Calculated properties

the gas-phase ion-pair formation e⁻ + SiMe2(iPr) → SiMe(iPr)⁺ + CH3⁻ + e⁻ by ωB97M-V//ωB97X-D3(BJ) (remark: not checked against measurements) => thermodynamic threshold (T = 0 K) 10.06 eV
AlH(CH3)2Cl adsorbate on the aluminum-terminated (001) face of θ-CuAl2 by optB88-vdW//rev-vdW-DF2 (remark: the same calculation in rev-vdW-DF2 missed its lab check; an adsorbate has partly split) => ΔE_form (ref. Al(s), CH4(g), HCl(g), H2(g)) -1.79 eV
wurtzite gallium(III) nitride, palladium substituting for gallium, energetically preferred configuration in each charge state by DD-r2SCAN (remark: not checked against measurements) => charge-state transition level (1+/0) referenced to the VBM 0.71 eV, d(ET − EV)/dp, +1/0 level 4 meV/GPa, pressure coefficient of the (+1/0) transition level relative to the conduction band, as depth below the CBM 34 meV/GPa
polar orthorhombic (Pca21) HfO2, clamped to the polar phase's (001) plane at -1% biaxial strain, in its own lowest orientation by DFT-PBEsol (remark: not checked against measurements) => shortest axis of the pseudocubic unit cell 4.968 Å, intermediate pseudocubic lattice parameter 5.075 Å, longest edge of the pseudocubic cell 5.176 Å
H2 adsorbed on (110)-oriented Mo precovered with ethylbenzene at 1.1 × 10¹⁴ molecules/cm², 1.75 nm² cell, PhEt: ethylbenzene by optB88-vdW//rev-vdW-DF2 (remark: the same calculation in rev-vdW-DF2 missed its lab check on clean surfaces; it may split as it lands) => binding energy to the surface (negative if bound) -0.34 eV
InGaZnO4 quenched into the amorphous state at 270 K ps⁻¹, Zn atom (bonded to 4 O at 1.89 to 2.16 Å), defect-free, melt-quenched sample 4 by LAK on r2SCAN geometries (remark: such values missed their lab check; a learned potential made the glass) => ⁶⁷Zn C_Q 40.2 MHz
gas-phase dissociative electron attachment e⁻ + Ru(MeCp)H → RuH + MeCp⁻ by PBE0-D3(BJ)//ωB97X-D3(BJ) (remark: not checked against measurements) => thermodynamic threshold (T = 0 K) 2.03 eV
bare Ru(0001), tetrakis(ethylmethylamido)hafnium adsorbed on a full inhibitor layer of ethanol (bound by EtOH → C2H5O* + ½ H2; 5.7 per nm²), less one molecule per cell,, 1.57 nm² cell, gas at 10 Pa by transition-state theory on rev-vdW-DF2//r2SCAN+rVV10 (remark: not checked against measurements; with estimated vibrations) => log10 θeq of the intact molecule at 250 °C, neglecting reactions -11.3